First-principles data

NbMoS4 (#160) | PBE+D3(BJ) | density 4.970 g/cm³ | mean distance to the nearest neighbour 2.431 Å | lattice constant a 3.228 Å | lattice constant c 35.23 Å | mean distance from the Nb site to its 6 nearest neighbours 2.449 Å
Pb2SnS3 (#164) | DFT (PBEsol) | density 6.959 g/cm³ | mean distance to the nearest neighbour 2.913 Å | lattice constant a 4.136 Å | lattice constant c 10.14 Å | mean distance from the Pb site to its 6 nearest neighbours 2.947 Å
ordered PbS0.25Se0.75 (#25) | rev-vdW-DF2 | density 7.951 g/cm³ | mean distance to the nearest neighbour 3.029 Å | lattice constant a 4.319 Å | lattice constant b 12.27 Å | lattice constant c 4.325 Å | mean distance from the Pb site to its 3 nearest neighbours 3.038 Å
Co3Ru2PtSi3 (#38) | DFT (PBEsol) | density 9.543 g/cm³ | mean distance to the nearest neighbour 2.357 Å | lattice constant a 3.462 Å | lattice constant b 10.52 Å | lattice constant c 6.290 Å | mean distance from the Co site to its first shell of neighbours 2.593 Å
HfTaVC3 (#15) | DFT (PBE) | density 11.21 g/cm³ | mean distance to the nearest neighbour 2.182 Å | lattice constant a 5.474 Å | lattice constant b 9.400 Å | lattice constant c 5.461 Å | β of the conventional cell 109.7 °
CaCu2Ge2 (#139) | DFT (PBEsol) | density 6.122 g/cm³ | mean distance to the nearest neighbour 2.564 Å | lattice constant a 4.095 Å | lattice constant c 10.11 Å | mean distance from the Ca site to its 16 nearest neighbours 3.201 Å [observed: a = 4.139, c = 10.232 Å (ThCr2Si2 type)]
Hf2Ta3C5 (#12) | r2SCAN meta-GGA | density 13.75 g/cm³ | mean distance to the nearest neighbour 2.246 Å | lattice constant a 10.12 Å | lattice constant b 4.529 Å | lattice constant c 7.150 Å | β of the conventional cell 135.0 °
HfMo2SnO8 (P-4m2) | DFT (PBE) | density 8.007 g/cm³ | mean distance to the nearest neighbour 2.124 Å | lattice constant a 3.557 Å | lattice constant c 10.12 Å | mean distance from the Mo site to its 4 nearest neighbours 2.108 Å
ordered GaSb0.5As1.5 (#44) | DFT (PBE) | density 5.165 g/cm³ | mean distance to the nearest neighbour 2.556 Å | lattice constant a 4.057 Å | lattice constant b 14.49 Å | lattice constant c 5.316 Å | mean distance from the Sb site to its 4 nearest neighbours 2.781 Å
HfVN2 (P4/mmm), spins alternating (110) planes | DFT (PBEsol) | density 10.49 g/cm³ | mean distance to the nearest neighbour 2.164 Å
CsCl-type AgLa (#221), +1% isotropic strain within the (001) plane | DFT (PBE) | density 7.272 g/cm³ | mean distance to the nearest neighbour 3.321 Å | shortest distance from La to its first shell of neighbours 3.321 Å | longest distance from La to its first shell of neighbours 3.321 Å | strain normal to the (001) plane -1.779 %
lanthanum oxide (#164) | DFT-LDA | density 6.957 g/cm³ | mean distance to the nearest neighbour 2.403 Å | lattice constant a 3.885 Å | lattice constant c 5.949 Å | mean distance from the La site to its 7 nearest neighbours 2.488 Å [observed: density 6.51 g/cm³ (hexagonal, X-ray), a = 3.93, c = 6.11 Å (La2O3 type (D5_2))]
Hf2ZrTiS8 (#82) | DFT (PBEsol) | density 5.290 g/cm³ | mean distance to the nearest neighbour 2.419 Å | lattice constant a 6.110 Å | lattice constant c 12.66 Å | mean distance from the S site to its first shell of neighbours 2.482 Å
HfAu2 (#139) | DFT (PBEsol) | density 17.75 g/cm³ | mean distance to the nearest neighbour 2.869 Å | lattice constant a 3.518 Å | lattice constant c 8.657 Å | mean distance from the Hf site to its 10 nearest neighbours 2.879 Å [observed: a = 3.527, c = 8.663 Å (MoSi2 type)]
Ta3Ni3Ge2Si (#174) | DFT (PBEsol) | density 11.97 g/cm³ | mean distance to the nearest neighbour 2.438 Å | lattice constant a 6.204 Å | lattice constant c 3.712 Å | mean distance from the Ni site to its 12 nearest neighbours 2.688 Å
ordered ZrS1.5Te0.5 (#156) | PBE+D3(BJ) | density 4.744 g/cm³ | mean distance to the nearest neighbour 2.610 Å | lattice constant a 3.683 Å | lattice constant c 12.10 Å | mean distance from the Zr site to its 6 nearest neighbours 2.643 Å